First-principles data

According to HSE06, copper replacing silicon (Cu_Si) in gupeiite (Fe3Si) (dopant: Cu, 25%) has an electronic density of states near the Fermi level (within about 0.4 eV) of 0.414 states/eV per atom, a spin polarization ratio near the Fermi energy of -44.66 %, a total spin moment per cell of 34.32 μ_B and a largest local magnetic moment (spin contribution) of 3.064 μ_B.
Measurements on BO3Rh (R-3c) find a = 4.615, c = 14.349 Å (calcite). At the r2SCAN level, BO3Rh (R-3c) shows a unit cell dimension a of 4.657 Å and a lattice constant c of 14.43 Å.
At the PBEsol level, HgZn4S4Se (Imm2) shows a transverse elastic wave velocity in the polycrystal of 2.287 km/s and a Debye temperature from elastic constants of 276.7 K.
According to PBEsol, the (11-20) surface of Ru2IrCo4 (R3m) (6.5 Å film) has a net magnetic moment μ of 0.90 μ_B/atom.
At the LDA level, a (0 1 0)-oriented surface of BCuSSe (Cc) (film thickness 14.4 Å) shows a theoretical lowest direct bandgap of 1.343 eV.
According to PET-OMat-S (machine-learned potential), Zn substituting for Fe in FeAl3Si2 (Pbcn) (1 in 4) has a substitution energy E_sub of 3.11 eV.
At the PBEsol level, KFe2Se3 (Cmcm) shows a net magnetic moment μ of 0.07 μ_B/atom.
At the r2SCAN+rVV10 level, iridium replacing rhodium (Ir_Rh) (site 1 of 2) in As2RhSi3 (P1) (site fraction 1/6) shows a substitution energy E_sub of -0.03 eV.